First-principles data

Si (#227), Bi substituting for Si at the 90° Shockley partial, Burgers vector 1/6⟨112⟩, line along ⟨110⟩, glide plane (111), core structure: glide set, with the single-period reconstruction, one defect per 15.4 Å of line; r2SCAN; nearest-neighbor distance of Bi at the dislocation core, charge state +1 2.64 Å; Loewdin partial charge of the bismuth atom at the dislocation core, for overall defect charge +1 0.29 e; distance of the lowest-energy site from the dislocation core centre, charge state +1 3.5 Å; excess Voronoi volume, in the undecorated dislocation core, of the lowest-energy site for defect charge +1 6.3 %
o-HfO2 (#29), N on the O site paired with C on the O site, charge 0, spin 1/2, on the O site with 4 Hf at a mean 2.18 Å and the O site with 4 Hf at a mean 2.18 Å, about C1 symmetry, nucleus: Hf with 6 O at 2.02 to 2.25 Å and 1 N at 2.53 Å, 3.6 Å from the atom with the most spin; DD-PBE0 on HSE06 geometries (remark: the electron may be partly the host's own); atomic spin population (Voronoi partitioning) 0.022 electrons
a-SiO2 capped with 2.1 trimethylsiloxy and 2.1 OH groups per nm², B atom (in BCl2; bonded to 2 Cl, and to C of the surface) of reacted BCl3 (split into CH3BCl2 (with CH3 from the slab, with no bond to the surface) and Cl (on Si)), areal coverage of 0.69 per square nanometer; HSE06 ΔSCF on r2SCAN+rVV10 geometries (remark: its lab check passed, but had no case like this; one small patch, and a learned potential made the glass; the surface is metastable, as it has a lower form; other products may be lower); B 1s BE (vs. E_vac of the adsorbate-free surface, one-point calibration to experiment) 197.47 eV
reaction Rh(acac)(CO)2* → Rh(acac)(CO)* + CO* on Rh(111) precovered with 3.8 CO per nm², 1.57 nm² cell, acac: acetylacetonate; rev-vdW-DF2 (remark: this method missed its lab check on clean surfaces' barriers); barrier height from the adsorbed reactant to the transition state 0.33 eV; E_TS relative to the gas-phase reactant -3.17 eV; transition-state energy relative to that on the clean surface, both referenced to the gas phase -0.14 eV